Calculated properties

We ran PBEsol on SrSiAs2 (I-42d) and found that its elastic constant C33 is 46.80 GPa, its elastic constant C44 is 18.03 GPa, its Poisson's ratio (Hill average) is 0.318, its longitudinal speed of sound in a polycrystal is 4.132 km/s, its transverse speed of sound in a polycrystal is 2.134 km/s and its elastic Debye temperature is 244.4 K. We ran PBEsol on Ba3HfTi2O9 (P-3m1) and found that its mean electronic relative permittivity is 5.925, its long-wavelength refractive index (mean over directions) is 2.434 and its birefringence (extraordinary less ordinary index) is -0.008. We ran B3PW91 on tetragonal CaCs2Cl2I2 (No. 139) (uniaxially strained by +1.5% along [100]) and found that its computed band gap is 5.8 eV. When rhombohedral Cd3MgSe3S (No. 160) is calculated with PBEsol, the bulk modulus is 53 GPa. When monoclinic Zn4MgSe3Te2 (No. 8) (+2% equibiaxial strain in (001)) is calculated with r2SCAN, the lattice constant a is 14.11 Å, the lattice constant b is 4.266 Å, the lattice constant c is 10.22 Å, the density is 4.917 g/cm³, the mean distance to the nearest neighbour is 2.517 Å and the shortest distance from Zn to its first shell of neighbours is 2.464 Å. We ran PBEsol on ScGaN2 (C2/m) (on the lattice of ScInN2) and found that its mean distance to the nearest neighbour is 2.195 Å and its mean distance from the Ga site to its 6 nearest neighbours is 2.261 Å. When orthorhombic Co2TiSc (No. 65) is calculated with PBEsol, the volume is 14 Å³ per atom. When rhombohedral PtAg2F6 (No. 148) (under +2.25% shear between [1-100] and [0001]) is calculated with r²SCAN+SOC, the computed smallest direct gap is 2.689 eV. We ran r²SCAN+D3(BJ) on VNICl3 (P-1) and found that its formation energy is -0.9 eV per atom. When tetragonal SnGdO (No. 129) is calculated with PBEsol, the formation energy is -2.2 eV per atom. When cubic Al2Mg6N (No. 225) is calculated with LDA (remark: without LO-TO splitting), the highest zone-center phonon frequency is 477 cm⁻¹. We ran GW (G0W0@HSE06) on cubic aluminum arsenate (No. 216) and found that its computed smallest direct gap is 8.578 eV. We ran HSE06 on cubic RuTa3 (No. 225) (remark: doubtful: it includes the strain energy of another functional's geometry) and found that its formation energy is -0.3 eV per atom. When monoclinic Be2MgSe3 (No. 9) is calculated with LDA, the computed band gap is 2.6 eV. When tetragonal OsSc2Mg3 (No. 123) is calculated with HSE06, the computed band gap is 0.0 eV. When trigonal Ba2SH2 (No. 164) is calculated with LDA, the formation energy is -1.2 eV per atom. We ran PBEsol on tetragonal Ga2CuAgSe4 (No. 121) (remark: doubtful) and found that its lattice thermal conductivity across the c axis at 300 K is 3.166 W/(m K). When cubic GaLi3 (No. 225) (-3.6% (110) biaxial strain, out-of-plane dimension fixed) is calculated with PET-OMat-S (machine-learned potential), the energy relative to the unstrained cell is 9.602 meV/atom and the mean in-plane stress, positive in tension is -2.890 GPa. We ran LDA on cubic CdZn3Se4 (No. 215) (remark: doubtful: it includes the strain energy of another functional's geometry) and found that its energy of mixing from ZnSe and CdSe in the F-43m structure is 12.10 meV/atom. We ran vdW-DF-cx on tetragonal PbCdS2 (No. 123) and found that its lowest optical phonon at the zone centre (negative if imaginary) is 37.05 cm⁻¹. We ran PBEsol on Fr2RbBiF6 (Fm-3m) and found that its mean electron effective mass is 1.06 electron masses. We ran r2SCAN on rhombohedral WIn6O12 (No. 148) ([0001] axis strained by -3.6%, remaining dimensions unchanged) and found that its energy relative to the unstrained cell is 16.03 meV/atom and its uniaxial stress, positive in tension is -12.10 GPa. When trigonal Ga4P2AsSb (No. 156) (uniaxially strained by +1% along [1-100]) is calculated with r2SCAN, the mean transverse strain is -0.224 %. When rhombohedral KCsH2 (No. 160) is calculated with LMBJ, the mean electron effective mass is 0.61 electron masses. When orthorhombic AgTi (No. 51) (+2.4% (010) biaxial strain, out-of-plane dimension fixed) is calculated with HSE06, the computed band gap is 0.0 eV. When Mg2Rh4AlSi (P4/mmm) is calculated with PBEsol, the lowest optical phonon at the zone centre (negative if imaginary) is 137.1 cm⁻¹, the resistivity from phonons at 300 K (in the basal plane) is 3.443 μΩ cm, the resistivity from phonons at 300 K (along c) is 3.680 μΩ cm, the electron-phonon coupling constant λ is 0.064 and the electrons' mean free path at 300 K is 59.42 nm. We ran PBEsol on In3AlSb2As2 (C2) (at 1 GPa) and found that its lowest optical phonon at the zone centre (negative if imaginary) is 43.42 cm⁻¹. We ran PET-OMat-S (machine-learned potential) on cubic FeRuZrSc (No. 216) (-1.5% equibiaxial strain in (001)) and found that its lowest optical phonon at the zone centre (negative if imaginary) is 175.2 cm⁻¹. When tetragonal SnAu2Sc (No. 123) is calculated with HSE06, the volume is 20 Å³ per atom. We ran BEEF-vdW on tetragonal IrTi2 (No. 139) and found that its volume is 15 Å³ per atom. When rhombohedral TlInSe2 (No. 160) is calculated with r2SCAN, the formation energy is -0.5 eV per atom. When wurtzite MgTe (P63mc) (+0.75% biaxial strain in the (0001) plane) is calculated with HSE12s (remark: without LO-TO splitting), the highest zone-center phonon frequency is 263 cm⁻¹.